DFT results

Compound	Case	Method	Remark	E_des of the etch product [eV]
F-terminated m-ZrO2(-111) (18.0 F nm⁻²)	reaction Zr(CH3COO)* + 3 F* → Zr vacancy + ZrF3(CH3COO)(g) at a top Zr atom (originally bonded to 6 F; already out on the surface, 6.4 Å from its lattice site), in a rebuilt form of the surface, 1.33 nm² cell	HSE06-D3(BJ)//r2SCAN+rVV10	not checked against measurements; the surface has many rebuilt forms, and lower ones may exist; the surface is metastable, as it has a lower form	3.16